Crystal; Symmetry; Functional; Elastic stiffness c44 [GPa]; Polycrystalline Poisson's ratio ν (Hill average); Speed of sound (longitudinal, polycrystalline) [km s⁻¹]; Transverse elastic wave velocity in the polycrystal [km s⁻¹]; Debye temperature from elastic constants [K]
Ag3 Pt1; P4/mmm, no. 123; PET-OMAD-S (machine-learned potential); 59.38; 0.353; 3.898; 1.859; 246.6